First-principles data

HSE06 ΔSCF on r2SCAN+rVV10 geometries predicts that a surface As atom (bonded to Ga, and to N of the adsorbate; 0.1 Å above the adsorbate-free surface's top heavy atom) beside reacted NF3 (split into FN (on As and Ga) and 2 × F (on Ga)) on bare GaAs(110) surface (coverage 0.74 × 10¹⁴ cm⁻²) (remark: its lab check passed, but had no case like this; other products may be lower; less sure, as electrons probably drifted into a level that the hole pulls down) has a binding energy offset of the arsenic 3d5/2 photoemission peak from the substrate's own peak of 1.00 eV.